First-principles data

| Formula | Symmetry | Case | Functional | Remark | Result |
|---|---|---|---|---|---|
| KZrTe2 | R3m | (11-20) surface, 8.1 Å film | MS0 | - | N(E) within ~0.2 eV of E_F 0.574 states/eV per atom |
| ScAg3Zn2(10-10) | P6_3/mmc | film 3.9 angstroms in thickness | r2SCAN | doubtful | N(E) within ~0.2 eV of E_F 0.544 states/eV per atom |
| TiSiSb | P4/nmm | (100) surface, 7.2 Å film | r2SCAN+D3(BJ)-ATM | - | N(E) within ~0.2 eV of E_F 0.641 states/eV per atom |
| HfNi2As2(11-20) | P-3m1 | film 3.9 angstroms in thickness | r2SCAN+rVV10 | - | N(E) within ~0.2 eV of E_F 0.631 states/eV per atom |
| MgNi5(1 0 0) | Cmmm | film 10.7 angstroms in thickness | r2SCAN | - | N(E) within ~0.2 eV of E_F 0.971 states/eV per atom; spin polarization near E_F -69.50 %; maximum local spin moment 0.837 μB |
| ZrIn2Al(1 0 0) | I4/mmm | film 6.2 angstroms in thickness | HISS | - | N(E) within ~0.2 eV of E_F 0.474 states/eV per atom |
| TaMoS3Te | P2/m | isolated sheet, 2 ML | HSE06 | - | N(E) within ~0.2 eV of E_F 0.348 states/eV per atom |
| HfTi5In6(0 0 1) | Immm | film 6.3 angstroms in thickness | HSE06 | - | N(E) within ~0.2 eV of E_F 0.977 states/eV per atom |